Simulation summary

hexagonal barium telluride (BaTe) (P63/mmc) / MS-PBEl / formation energy -1.9 eV/atom [experimental value: BaTe (Fm-3m): formation enthalpy = -269.6 kJ/mol]
CaAgAl4Ge2 (R-3m) / PET-OMat-S (machine-learned potential) / formation energy -0.2 eV/atom
Rb2NaIrCl6 (Fm-3m) / r2SCAN meta-GGA / formation energy -1.6 eV/atom
HfTi2N2 (Immm) / GGA-PBEsol / formation energy -1.7 eV/atom
cubic ordered Cd0.75Hg0.25Se (P-43m) / GGA-PBEsol / formation energy -0.5 eV/atom
MgGeP2O8 (C2/m) / DFT-LDA (remark: doubtful: it includes the strain energy of another functional's geometry) / formation energy -2.5 eV/atom
tetragonal Fe2Pt5Ni (I4/mmm) / BEEF-vdW / formation energy -0.2 eV/atom
MgSc3Mn2 (P4/mmm) / r2SCAN meta-GGA (remark: doubtful: it relaxed to a cell whose proportions differ from the given one's by over 8%) / formation energy -0.1 eV/atom
orthorhombic SnBa2S4 (Ama2) / HSE06 hybrid DFT / formation energy -1.6 eV/atom
trigonal Cs6OS2 (P-3m1) / r2SCAN meta-GGA / formation energy -1.2 eV/atom
tetragonal InAuMg2 (P4/mmm) / mBEEF / formation energy -0.4 eV/atom
orthorhombic AlGa6AsSb6 (Imm2) / GGA-PBEsol / formation energy -0.1 eV/atom